Computed values

[LDA] AlN in the flat-layer P6_3/mmc-type hexagonal structure (planarity imposed), with Li on 16.7% and P on 16.7% of cation sites, zero pressure, one Al32Li8P8N48 SQS (remark: not checked against measurements): energy relative to the wurtzite phase = 161.0 meV per formula unit
[r2SCAN-D4/SMD//B3LYP-D4] Si-Si bond oxidation by H2O2 in water (silicon cluster model Si(SiH3)(OH)2-SiH3), 4 additional explicit water molecules, 1 M etchant, stepwise oxidation (remark: this method missed its lab check; the change with temperature is unreliable): log10 of the Eyring rate per bond in s⁻¹ (80 °C, 1 mol/L of etchant) = 2.5
[PBEsol ΔSCF on r2SCAN+rVV10 geometries] clean β-Ga2O3(010) surface, surface Ga atom (bonded to 3 O, and to F of the adsorbate; 0.1 Å below the adsorbate-free surface's top heavy atom; one of 3 alike) beside intact adsorbed MoF6, coverage 0.73 × 10¹⁴ cm⁻² (remark: its lab check passed, but had no case like this; the surface is metastable, as it has a lower form; partly dissociated, with a bond stretched by over 18%; at best metastable, as a reacted form is lower; a bond of the surface opens): core-level Ga 2p3/2 binding-energy shift (relative to the substrate's own line) = -0.07 eV
[RPBE] the Σ3 (112)[1-10] symmetric tilt grain boundary in fcc Ir, pulled along its normal at 0 K with the lateral lattice held, 32-site bicrystal 2.7 Å across at its narrowest with boundaries 13 Å apart (remark: not checked against measurements): change in the ideal tensile strength from the perfect crystal's (that being pulled the same way in its smallest cell) = -27.1 %
[PBEsol ΔSCF on r2SCAN+rVV10 geometries] bare Rh(111), O atom (bonded to C and Ti) of intact adsorbed Ti(OMe)4, coverage 1.01 per nm² (remark: not checked against measurements): core-level O 1s binding-energy shift (relative to O bonded to C and Ti in gaseous Ti(OMe)4, after adding the adsorbate-free surface's work function) = -0.88 eV
[r2SCAN+rVV10] short-circuited Pt/o-Hf0.5Zr0.5O2/Pt heterostructure (polar Pca2_1 phase, all layers (111)-oriented), 6 cation planes thick, ordered alloy, fcc Pt strained to fit the film, abrupt single-domain model, polarization counted from cubic fluorite, polarized from bottom to top, with one O vacancy in the outermost layer at the top interface, one per 45 Å², neutral cell, planes counted from the interface that the polarization points away from (remark: not checked against measurements; an electrode reconstructed): defect-induced band shift relative to the Fermi level in cation plane 2 = -0.07 eV, defect-induced band shift relative to the Fermi level in cation plane 3 = -0.09 eV, defect-induced band shift relative to the Fermi level in cation plane 4 = -0.11 eV, defect-induced band shift relative to the Fermi level in cation plane 5 = -0.13 eV
[HSE06-D3(BJ)//r2SCAN+rVV10 with a ωB97M-V cluster correction] α-cristobalite SiO2(101) with 4.9 single silanols per nm², reaction O-SiH(NMe2)2* + NH3 → O-Si(NH2)(NMe2)2* + H2 (co-reactant's ligand exchange; following O-H* + SiH(NMe2)3 → O-SiH(NMe2)2* + HNMe2; the grafted Si is bonded to one O of the surface), 1.63 nm² cell (remark: r2SCAN+rVV10 missed its lab check on barriers; a higher saddle may lie on the way): activation barrier (from the adsorbed state) = 1.84 eV, transition-state energy (relative to the separated reactants) = 1.20 eV, reverse barrier (from the adsorbed products) = 1.39 eV
[LAK on r2SCAN geometries] a-Ga-Zn-O (cation ratio Ga:Zn = 1:2), Ga atom (bonded to 4 O; 3.78 Å from the defect) at an O vacancy holding two H (charge +2; as one H on metal and a hydroxyl; the missing O was bonded to 4 Zn; nearest metals Zn at 1.8 Å, Zn at 1.9 Å, Zn at 2.1 Å, Zn at 2.4 Å and Zn at 3.4 Å) (remark: such values missed their lab check; a learned potential made the glass): quadrupole coupling C_Q of ⁷¹Ga = 22.0 MHz
[HSE06 ΔSCF on r2SCAN+rVV10 geometries] clean monoclinic HfO2(001) slab, surface Hf atom (bonded to 6 O, and to F of the adsorbate; 1.0 Å below the adsorbate-free surface's top heavy atom) beside reacted ClF3 (split into ClF (on O) and 2 × F (on Hf)), coverage 0.95 × 10¹⁴ cm⁻² (remark: its lab check passed, but had no case like this; the surface is metastable, as it has a lower form; its calibration, in a metal, may not carry over; other products may be lower; less sure for a transition metal in a compound): core-level Hf 4f7/2 binding energy (from the vacuum level of the adsorbate-free surface, calibrated to one measured line) = 22.08 eV
[PBEsol] 5-atom Bi cluster on the β-Si3N4(10-10) surface terminated by 4.5 NH2 and 4.5 NH per nm², unreacted with the surface (remark: the same calculation in r2SCAN+rVV10 missed its lab check): energy of the heaped or upright form less the flat-lying form = -1.16 eV
[transition-state theory on rev-vdW-DF2//r2SCAN+rVV10] Si(111) whose top-layer Si atoms each carry one H, etch step Cl2(g) → Cl (on a further Si) + Cl (on a further Si), with the surface's Si-Si and Si-Si parted, and Si-H formed (the first reaction of Cl2 near the Si-Si back bond of (*Si)2SiCl2; once the site has reacted with 1 HCl), surface area of 1.15 nm² per cell (remark: r2SCAN+rVV10 missed its lab check on barriers; another bond may react more easily): log10 of the rate of crossing the barrier in s⁻¹ (from the gas at 1 Torr, per free site, 25 °C) = -1.7, log10 of the rate of crossing the barrier in s⁻¹ (from the gas at 1 Torr, per free site, 250 °C) = 0.4, log10 of the rate of crossing the barrier in s⁻¹ (from the gas at 1 Torr, per free site, 600 °C) = 1.7, log10 of the rate constant of crossing the barrier in s⁻¹ (from the adsorbed state, 25 °C) = 4.1, log10 of the rate constant of crossing the barrier in s⁻¹ (from the adsorbed state, 250 °C) = 7.9, log10 of the rate constant of crossing the barrier in s⁻¹ (from the adsorbed state, 600 °C) = 9.9
[r2SCAN+rVV10] Pca21-phase HfO2 doped with 3.12% La and 3.12% Y (cation-site basis) and containing 1.56% compensating O vacancies (O-site basis), stress-free, one Hf30LaYO63 SQS, homogeneous ferroelectric reversal along the tetragonal-mediated path (remark: the tetragonal structure is distorted): volume per cation site (at the transition state) = 33.81 Å³, theoretical band gap (at the transition state) = 4.44 eV
[ωB97X-D3(BJ)] gas-phase insertion reaction of GeH2 with MoCl5 giving Mo(GeH2Cl)Cl4: Mo-Cl distance (reacting bond in the first reactant) = 2.28 Å, Mo-Cl Mayer bond order (reacting bond in the first reactant) = 1.13, Hirshfeld charge on the Mo in the first reactant = 0.65 e
[binary-encounter-Bethe (BEB) theory on G0W0 levels//ωB97X-D3(BJ)] gaseous Mo(iPrCp)2H, name: hydridobis(isopropylcyclopentadienyl)molybdenum (remark: not checked against measurements): electron-impact ionization rate coefficient (Maxwellian electrons, kT = 2 eV) = 3.5e-15 m³/s, electron-impact ionization rate coefficient (Maxwellian electrons, kT = 3 eV) = 1.8e-14 m³/s, electron-impact ionization rate coefficient (Maxwellian electrons, kT = 5 eV) = 9e-14 m³/s, electron-impact ionization rate coefficient (Maxwellian electrons, kT = 10 eV) = 4e-13 m³/s
[HSE06] monoclinic ZrO2 (P21/c), Sc on Zr's site next to a vacancy of O, charge +2, spin 1/2, on the O site with 3 Zr at a mean 2.09 Å, about C1 symmetry, nucleus: Zr with 7 O at 2.04 to 2.28 Å, 4.66 Å from the atom with the most spin (remark: the isotropic part lacks core polarization): axial ⁹¹Zr hyperfine coupling b (A∥ = a + 2b) = -1.19 MHz
[rev-vdW-DF2] reaction Ni(dmap)* → Ni* + dmap* on Al/Ni-terminated NiAl(110) precovered with 5.3 Al(CH3) per nm², 0.94 nm² cell, dmap: 1-dimethylamino-2-propoxide (remark: this method puts whole depositions too far uphill; an adsorbed state may be short-lived): reaction energy (each species adsorbed separately) = -0.56 eV
[PBE0-D3(BJ) on r2SCAN+rVV10 geometries] HfSiO4 in non-crystalline form, reaction Hf-O + H2S → Hf-SH + H-O of one molecule with one Hf-O bond, typical-bond average, N = 3 (remark: the same calculation in r2SCAN+rVV10 missed its lab check on reaction energies; a learned potential made the glass; the search is unsure in glasses with a metal; many such bonds gave no path; at some sites the attacked bond doesn't fully break; at some sites it includes a lasting rearrangement of the glass): reaction energy (from the free gas and the empty glass, negative if favourable) = 0.64 eV
[r2SCAN] h-BN (P63/mmc), N on B's site, net spin 0 μB at charge 0 and 1 μB at charge -1 (remark: the same atoms are lower as another defect; one vibration describes it poorly; from an extrapolated curve; such values missed their lab check): Huang Rhys factor (charge -1, from the geometry of charge 0) = 52
[r2SCAN+rVV10] Zr2Al2O7 in non-crystalline form, reaction Zr-O + NH3 → Zr-NH2 + H-O of one molecule with one Zr-O bond, at one 2.17 Å bond picked as typical, with the attacked Zr bonded to 7 O, and the leaving O to 1 Al and 2 Zr at angles of 97° and 107° to the bond, before the molecule comes (remark: a learned potential made the glass): Bader charge of the attacked Zr = 2.66 e, Bader charge of the leaving O = -1.42 e
[rev-vdW-DF2] CH3* + SiBr* formation from SiBrCH3* on the (210) plane of HfSi with a terminating Si layer (unit cell edges b < c < a) (remark: this method missed its lab check): activation barrier from the adsorbed reactant = 1.37 eV
[LAK on r2SCAN geometries] amorphous In-Ga oxide (In:Ga = 2:1), H atom (neighbours Ga at 1.61 Å (which has 3 O), In at 2.07 Å (4 O); nearest O at 2.46 and 2.53 Å) at an O vacancy holding one H (charge 0; as H on metal; the missing O was bonded to 2 In and 2 Ga; nearest metals In at 1.8 Å, Ga at 2.1 Å, In at 2.5 Å, Ga at 2.9 Å and In at 3.0 Å) (remark: not checked against measurements; a learned potential made the glass; it may ionize in a larger cell; this form is never the stable one in HSE06): isotropic ¹H hyperfine coupling = 96 MHz, principal ¹H hyperfine value (smallest in size) = 89.0 MHz, principal ¹H hyperfine value (middle in size) = 92.0 MHz, principal ¹H hyperfine value (largest in size) = 107 MHz
[ωB97X-D3(BJ)] first-order saddle point on the gas-phase protolysis pathway from Al(C2H5)3 + PH3 to Al(C2H5)2(PH2) + C2H6, reaction path with spin multiplicity 1: magnitude of the imaginary frequency = 1257 cm-1, Al-H distance (additional bond between the two reactants) = 1.71 Å, Al-H Mayer bond order (additional bond between the two reactants) = 0.23, total Hirshfeld charge on the first reactant's atoms = 0.00 e
[PBEsol] perovskite-phase BaTiO3 with 1 indium and 1 tantalum co-substituted for titanium in every 8 formula units, Cm symmetry, lowest in energy of the configurations tested, zero-stress cell, axes apc ≤ bpc ≤ cpc, single domain at constant strain and 0 K (remark: the same calculation in r2SCAN+rVV10 missed its lab check; the cell is polar, so this may be a frozen ferroelectric's response): mean static permittivity = 53.5, static permittivity along a = 65.7, static permittivity along b = 65.7, static permittivity along c = 29.0
[r2SCAN+rVV10] OH adsorbate on a fluorinated wz-ZnO(0001) slab with 5.6 bridging F per nm², associative (non-dissociative) adsorption at 0.92 nm⁻² (remark: not checked against measurements; the program warned about an electronic state; a self-trapped state could be lower; the gap nearly closes, so it's sensitive to the cell and method; the slab has an unscreened polarization field): adsorption energy (negative if bound) = -1.87 eV
[ωB97M-V/SMD//B3LYP-D4] F⁻ pathway for Si–O cleavage of the SiO_xN_y model cluster Si(OH)3-OSi(NH2)3 in water, associative attack at 1 molar etchant, with 3 more water molecules included explicitly (remark: this method missed its lab check): electronic energy of the reactant complex relative to the separated reactants = -70.0 kJ/mol, electronic energy of the first transition state relative to the separated reactants (Si-F forms) = -39.3 kJ/mol, electronic energy of the intermediate relative to the separated reactants (adduct) = -52.5 kJ/mol, electronic energy of the second transition state relative to the separated reactants (Si-O breaks) = -23.2 kJ/mol, electronic energy of the product complex relative to the separated reactants = -53.1 kJ/mol
[r2SCAN] 4H-carborundum, Mg(Si)–As(Si) complex, 4H polytype, charge -1, C1 symmetry, local vibrational mode: the 3rd highest of 5, mostly of atoms other than the defect's Mg, in a phonon gap (remark: its lab check passed, but had no case like this; the structure may be metastable in r2SCAN): isotope shift of the harmonic wavenumber (²⁶Mg in place of ²⁴Mg at the defect's Mg) = -1.3 cm-1, isotope shift of the harmonic wavenumber (¹³C in place of ¹²C at a C 2.09 Å from the defect's Mg) = -17.1 cm-1
[r2SCAN ΔSCF] amorphous In-Ga oxide (In:Ga = 1:5), O atom (neighbours Ga at 1.83 Å (which has 4 O), Ga at 1.86 Å (4 O), In at 2.07 Å (5 O)), defect-free, quenched sample 6 (remark: not checked against measurements; a learned potential made the glass): core-level O 1s binding-energy shift (relative to its element's mean in the defect-free film) = -0.04 eV
[HSE06] diamond-cubic Ge (Fd-3m), As on Ge's site next to a vacancy of Ge, at the measured lattice, charge -2, spin 1/2, about Cs symmetry, nucleus: Ge with 4 Ge at 2.45 to 2.49 Å, 4.32 Å from the atom with the most spin, mean of 2 alike (remark: probably depends on the cell's size; sensitive to the k-mesh; the isotropic part lacks core polarization): isotropic ⁷³Ge hyperfine coupling a = -9.39 MHz, axial ⁷³Ge hyperfine coupling b (A∥ = a + 2b) = -2.17 MHz
[harmonic transition-state theory on RPBE//rev-vdW-DF2] reaction Ru(EtCp)(dmpd)* → Ru(dmpd)* + (EtCp)* on Ru(0001) precovered with 7.5 NH per nm², 1.59 nm² cell, dmpd: 2,4-dimethylpentadienyl (remark: the layer has a lower arrangement that the search missed; DFT didn't follow the whole path; may be too fast, as any rise to the separated fragments isn't counted): log10 of the reaction probability per collision from the gas (300 °C, if the layer doesn't block it) = -30.9
[HSE06-D3(BJ)//r2SCAN+rVV10] amorphous InGaZnO4 with 6.9 OH per nm², reaction O-H* + Si2Cl6 → O-Si(SiCl3)Cl2* + HCl (first ligand exchange; SiCl3 = trichlorosilyl), 1.16 nm² cell (remark: r2SCAN+rVV10 missed its lab check on barriers; a barrierless path may exist; a higher saddle may lie on the way; a lower path may exist; a more strongly bound state lies off this path; one patch of a glass that a learned potential made): activation barrier (from the adsorbed state) = 0.79 eV, overall barrier (largest rise from any state to a later one, desorption included) = 0.79 eV
[HSE06] zinc-blende gallium monophosphide, Pd(Ga): distance from the Pd atom to its nearest neighbour, P (charge +1) = 2.30 Å, displacement of the Pd atom from the lattice site (charge +1) = 0.23 Å, distance from the Pd atom to its nearest neighbour, P (charge 0) = 2.33 Å, displacement of the Pd atom from the lattice site (charge 0) = 0.12 Å, distance from the Pd atom to its nearest neighbour, P (charge -1) = 2.32 Å, displacement of the Pd atom from the lattice site (charge -1) = 0.15 Å
[ωB97M-V/SMD//B3LYP-D4] cleavage of the Si–C bond in SiF3-CH2CH2SiH3 (model cluster for SiC or SiCO) by aqueous HF2⁻, associative attack at 1 molar etchant, with 3 more water molecules included explicitly (remark: this method missed its lab check): electronic energy of the product complex relative to the separated reactants = -164.9 kJ/mol